Computed values

Formula & Case & Method & Remark & Bond distance of the new Cl-In bond in the product state [Å] & Bond distance of the new Ga-N bond in the product state [Å] \\
\hline
otherwise adsorbate-free InN(10$\bar{1}$0) surface & reaction GaCl2* → GaCl* + Cl* (decomposition of an adsorbed fragment; the group's Cl moves to a surface In atom that is three or more bonds from its site, and its Ga atom bonds to a surface N atom that is two bonds from its site) at two bonded surface atoms (In-H and N-GaCl2), 1.61 nm² cell & r²SCAN+rVV10 & the surface rearranged as it relaxed & 2.76 & 2.03 \\